When the reaction O-H* + Hf(NMe2)4 → O-Hf(NMe2)3* + HNMe2 (Hf(NMe2)4 = tetrakis(dimethylamido)hafnium) at a full inhibitor layer of (dimethylamino)trimethylsilane (bound by SiMe3(NMe2) + H* → SiC3H9* + C2H7N; 2.7 per nm²) on a-WO3 surface (4.1 OH nm⁻²) representing the native oxide of tungsten (at a gas pressure of 10 Pa, in a 1.46 nm² simulation cell) is calculated with transition-state theory on rev-vdW-DF2//r2SCAN+rVV10 (remark: not checked against measurements; a surface atom is drawn up, over an unknown barrier; from a constrained structure, not a true saddle; one patch of a glass that a learned potential made; the true top may be higher; with estimated vibrations), the log k (base 10, k in s⁻¹) for the surface reaction from the adsorbed state at 250 °C is -22.0.

When the reaction Mo(CO)6 → MoC6O6(NH2)* (in which the surface's Si-N bond parts, with what it took from the surface in brackets) at a full inhibitor layer of butanal (bound by butanal → C4H8O*; 0.9 per nm²) on amorphous Si3N4 with 4.3 NH2 and 4.3 NH per nm² (1.16 nm² cell, gas at 10 Pa) is calculated with transition-state theory on optB88-vdW//r2SCAN+rVV10 (remark: not checked against measurements; from a constrained structure, not a true saddle; its edge-sharing tetrahedra may be unusually reactive; one patch of a glass that a learned potential made; the slab has a lower form; with estimated vibrations), the log k (base 10, k in s⁻¹) for the surface reaction from the adsorbed state at 250 °C is -1.8.

We ran transition-state theory on rev-vdW-DF2//r2SCAN+rVV10 on the reaction PH2(tBu) → PH(tBu)* + H* (opening one of the surface's Si-O bonds; PH2(tBu) = (tert-butyl)phosphine) on SiO2 (amorphous, dried, strained exposed Si, 1.4 free OH/nm²) (at a gas pressure of 10 Pa, in a 1.45 nm² simulation cell) (remark: this method missed its lab check on sticking probabilities; one patch of a glass that a learned potential made; the slab has a lower form; with estimated vibrations) and found that its log k (base 10, k in s⁻¹) for the surface reaction from the adsorbed state at 250 °C is 1.0.

When the reaction O-H* + MoO2Cl2 → O-MoO2Cl* + HCl at a full inhibitor layer of hexanethiol (bound by HexSH + OH* → C6H13S* + H2O; 4.5 per nm²) on a-Al2O3 (7.2 OH/nm²) (at a gas pressure of 10 Pa, in a 1.11 nm² simulation cell) is calculated with transition-state theory on rev-vdW-DF2//r2SCAN+rVV10 (remark: not checked against measurements; one patch of a glass that a learned potential made; the slab has a lower form; with estimated vibrations), the log k (base 10, k in s⁻¹) for the surface reaction from the adsorbed state at 400 °C is 2.4.

When the reaction O-H* + MoO2Cl2 → O-MoOCl2(OH)* at a full inhibitor layer of bis(dimethylamino)dimethylsilane (bound by SiMe2(NMe2)2 + H* → SiC4H12N* + C2H7N; 3.1 per nm²), less one molecule per cell, on amorphous Ta2O5 with 4.7 OH per nm² (1.27 nm² cell, gas at 10 Pa) is calculated with transition-state theory on optB88-vdW//r2SCAN+rVV10 (remark: not checked against measurements; one patch of a glass that a learned potential made; other bonds change too; the slab has a lower form; with estimated vibrations), the log k (base 10, k in s⁻¹) for the surface reaction from the adsorbed state at 400 °C is 7.4.

When the reaction aniline → C6H6N* + H* (by C-H scission) on Cu (100), bare (at a gas pressure of 10 Pa, in a 1.01 nm² simulation cell) is calculated with transition-state theory on rev-vdW-DF2//r2SCAN+rVV10 (remark: this method missed its lab check on sticking probabilities; with estimated vibrations), the log k (base 10, k in s⁻¹) for the surface reaction from the adsorbed state at 250 °C is 1.4.

We ran transition-state theory on rev-vdW-DF2//r2SCAN+rVV10 on the reaction pyridine → C5H4N* + H* (by C-H scission, with the H going to the surface's N) on bare TiN(100) (1.16 nm² cell, gas at 10 Pa) (remark: this method missed its lab check on sticking probabilities; its electronic state is in doubt; with estimated vibrations) and found that its log k (base 10, k in s⁻¹) for the surface reaction from the adsorbed state at 250 °C is 4.2.

When the reaction HfCp(NMe2)3 → Hf(C5H5)(NMe2)2* + NMe2* (HfCp(NMe2)3 = (cyclopentadienyl)tris(dimethylamido)hafnium) at a full inhibitor layer of butanethiol (bound by BuSH → C4H9S* + ½ H2; 5.7 per nm²) on Ru (0001), bare (at a gas pressure of 10 Pa, in a 1.57 nm² simulation cell) is calculated with transition-state theory on rev-vdW-DF2//r2SCAN+rVV10 (remark: not checked against measurements; a surface atom is drawn up, over an unknown barrier; from a constrained structure, not a true saddle; the inhibitors move aside, over an unknown barrier; with estimated vibrations), the log k (base 10, k in s⁻¹) for the surface reaction from the adsorbed state at 250 °C is -72.5.

We ran transition-state theory on ωB97M-V//r2SCAN+rVV10 on the reaction [CH3S]* + HfCp(NMe2)3 → NMe2* + [CH3S]Hf(C5H5)(NMe2)2 (HfCp(NMe2)3 = (cyclopentadienyl)tris(dimethylamido)hafnium) at a full inhibitor layer of methanethiol (bound by MeSH + OH* → CH3S* + H2O; 3.3 per nm²), less one molecule per cell, on a-HfO2 (6.7 OH/nm²) (at a gas pressure of 10 Pa, in a 1.19 nm² simulation cell) (remark: not checked against measurements; one patch of a glass that a learned potential made; with estimated vibrations) and found that its log k (base 10, k in s⁻¹) for the surface reaction from the adsorbed state at 250 °C is -1.4.

We ran transition-state theory on rev-vdW-DF2//r2SCAN+rVV10 on the reaction [C2H5S]* + HfCl4 → Cl* + [C2H5S]HfCl3 at a full inhibitor layer of ethanethiol (bound by EtSH → C2H5S* + ½ H2; 6.1 per nm²) on W (110), bare (at a gas pressure of 10 Pa, in a 1.48 nm² simulation cell) (remark: not checked against measurements; from a constrained structure, not a true saddle; the top may be a constrained point on the way into the layer; with estimated vibrations) and found that its log k (base 10, k in s⁻¹) for the surface reaction from the adsorbed state at 250 °C is -8.9.

We ran transition-state theory on HSE06-D3(BJ)//r2SCAN+rVV10 on the reaction O-H* + HfCl4 → O-HfCl3* + HCl at a full inhibitor layer of butylphosphonic acid (bound by BuPO3H2 + OH* → PC4H10O3* + H2O; 3.4 per nm²) on a-TiO2 (4.1 OH/nm²) (at a gas pressure of 10 Pa, in a 1.46 nm² simulation cell) (remark: not checked against measurements; a surface atom is drawn up, over an unknown barrier; from a constrained structure, not a true saddle; one patch of a glass that a learned potential made; with estimated vibrations) and found that its log k (base 10, k in s⁻¹) for the surface reaction from the adsorbed state at 250 °C is -19.1.

We ran transition-state theory on HSE06-D3(BJ)//r2SCAN+rVV10 on the reaction O-H* + AlMe2(OiPr) → O-AlMe(OiPr)* + CH4 (AlMe2(OiPr) = isopropoxodimethylaluminium) on native copper oxide modeled as Cu2O(100) with 5.6 bridging OH nm⁻² (at a gas pressure of 10 Pa, in a 1.43 nm² simulation cell) (remark: r2SCAN+rVV10 missed its lab check on sticking probabilities; includes a rearrangement of the surface; with estimated vibrations) and found that its log k (base 10, k in s⁻¹) for the surface reaction from the adsorbed state at 250 °C is 7.8.

We ran transition-state theory on optB88-vdW//r2SCAN+rVV10 on the reaction O-H* + Ge2H6 → O-GeH3* + GeH4 on amorphous Si2N2O slab bearing NH2 (1.7 nm⁻²), OH (3.4 nm⁻²) and NH (3.4 nm⁻²) (at a gas pressure of 10 Pa, in a 1.18 nm² simulation cell) (remark: r2SCAN+rVV10 missed its lab check on sticking probabilities; a lower path may exist; its edge-sharing tetrahedra may be unusually reactive; one patch of a glass that a learned potential made; the saddle may be that of another motion; the slab has a lower form; with estimated vibrations) and found that its log k (base 10, k in s⁻¹) for the surface reaction from the adsorbed state at 250 °C is -4.1.

When the reaction O-H* + Hf(MeCp)2Me2 → O-Hf(MeCp)Me2* + MeCpH (Hf(MeCp)2Me2 = dimethylbis(methylcyclopentadienyl)hafnium) on hydroxylated monoclinic ZrO2(-111), with 4.5 bridging OH per nm² (1.33 nm² cell, gas at 10 Pa) is calculated with transition-state theory on rev-vdW-DF2//r2SCAN+rVV10 (remark: this method missed its lab check on sticking probabilities; a lower path may exist; with estimated vibrations), the log k (base 10, k in s⁻¹) for the surface reaction from the adsorbed state at 250 °C is 0.8.

We ran transition-state theory on HSE06-D3(BJ)//r2SCAN+rVV10 on the reaction HfCp(NMe2)3 → Hf(C5H5)(NMe2)2* + NMe2* (HfCp(NMe2)3 = (cyclopentadienyl)tris(dimethylamido)hafnium) on Mo native oxide, modeled as a-MoO3 with 4.1 OH/nm² (at a gas pressure of 10 Pa, in a 1.46 nm² simulation cell) (remark: r2SCAN+rVV10 missed its lab check on sticking probabilities; a lower path may exist; an electron probably moves on adsorption; its electronic state is in doubt; one patch of a glass that a learned potential made; the path was followed in a higher electronic state; with estimated vibrations) and found that its log k (base 10, k in s⁻¹) for the surface reaction from the adsorbed state at 250 °C is 2.6.